First-principles data

Q: What does r²SCAN give for an O atom (bonded to 3 In; 3.26 Å from the defect) at an O vacancy (charge +2; the missing O was bonded to 4 In; nearest metals In at 2.3 Å, In at 2.5 Å, In at 2.5 Å, In at 3.1 Å and In at 3.6 Å) in amorphous In-Ga-Zn-O (In:Ga:Zn = 10:1:1) (remark: such values missed their lab check; a learned potential made the glass)?
A: The quadrupole coupling C_Q of ¹⁷O is 5.27 MHz and the field-gradient asymmetry η is 0.45.